Computed values

Calculations on the surface reaction Si3H8* + Br* ⟶ SiH3SiH2SiH2* + HBr* over Si-terminated Mo3Si(110) with 7.4 nm⁻² of preadsorbed Br (1.35 nm² surface supercell) with harmonic transition-state theory on optB88-vdW//rev-vdW-DF2 (remark: the same calculation in rev-vdW-DF2 missed its lab check on clean surfaces' barriers; it may split as it lands; the barrier may be too high, as the path starts above the reactants' lowest state; the layer rearranges into a higher form than its reference, and a lower one may exist) yield a log10 of the forward rate constant in s⁻¹ at 200 °C, per site at unit coverages of -13.5, a log10 of the forward rate constant in s⁻¹ at 300 °C, per site at unit coverages of -9.3 and a log10 of the forward rate constant in s⁻¹ at 400 °C, per site at unit coverages of -6.4. With r²SCAN, we obtain for Zn2SnO4 (P4122) with 25% Sb substitution for Sn (3.1×10²¹ cm⁻³) (periodically doped with neutral impurities, r2SCAN cell parameters from before doping, excluding SOC) (remark: the same calculation in HSE06 missed its lab check) an electron optical mass parallel to c for the rigid-band host at equal carrier concentration of 0.580 m_0 and a rigid-band optical mass m*_opt perpendicular to c of the undoped crystal at matched electron density of 0.596 m_0. Calculations on tetragonal (P42/nmc) ZrO2 with Al on 12.5% of the cation sites and compensating vacancies on 3.12% of the O sites (clamped to the polar phase's (111) plane at 0% biaxial strain, in its own lowest orientation, one quasi-random Zr28Al4O62 cell) with r2SCAN+rVV10 (remark: not checked against measurements; the tetragonal cell is distorted, and is tetragonal only on average) yield a one third of the trace of the optical dielectric tensor of 4.82. Calculations on the reaction HI* → H* + I* on Rh(111) precovered with 1.9 (MeCp) per nm² (1.57 nm² cell) with harmonic transition-state theory on RPBE//rev-vdW-DF2 (remark: the saddle is mainly another motion than the bond's breaking) yield a lg(k_rev/s⁻¹) at 300 °C, site-normalised, unit coverages of -3.8. Calculations on an O atom (bonded to 4 In; 3.46 Å from the defect) at interstitial H (charge +1; as a hydroxyl; nearest metals In at 2.6 Å, In at 2.8 Å, In at 2.9 Å, In at 2.9 Å and In at 3.1 Å) in amorphous In-Zn mixed oxide with a molar In-to-Zn ratio of 5:1 with LAK on r2SCAN geometries (remark: such values missed their lab check; a learned potential made the glass) yield a ¹⁷O quadrupolar coupling constant C_Q of -3.22 MHz. Calculations on the H-Zn pair (H_i–Zn_Al) in alpha-aluminum(III) oxide (net spin moment: 0 μB for charge 0, 1 μB for charge -1, metastable defect configuration for charge 0) with DD-r2SCAN (remark: one charge is never the lowest (negative U); from an extrapolated curve; such values missed their lab check) yield a ΔE_rel at q = -1, initial geometry q = 0 of 4.14 eV. Calculations on the reaction cyclo[C(CC)CHCHCHCH]* → cyclo[C(CC)CCHCHCH]* + H* on Al/Ru-terminated RuAl(110) with rev-vdW-DF2 (remark: not checked against measurements) yield a reaction energy with each species adsorbed separately of 0.00 eV. Calculations on F-43m ZnTe with [N_Te] = 1.1×10²¹ cm⁻³ (6.25% of Te sites) (neutral dopants in a periodic supercell, lattice constants fixed at the undoped r2SCAN+rVV10 values, without SOC) with LAK on r2SCAN geometries (remark: the same calculation in HSE06 missed its lab check) yield a calculated host band gap change from the same number of free holes alone (jellium countercharge, no dopant atoms) of 0.005 eV, an absorption-edge blueshift for the pristine host with as many holes and a uniform compensating background of 0.458 eV, a hole effective mass from the plasma frequency (undoped host in jellium, same p) of 0.552 m_0 and a bare plasma frequency ωp of the pristine host at equal hole density in a uniform neutralising background of 1.67 eV.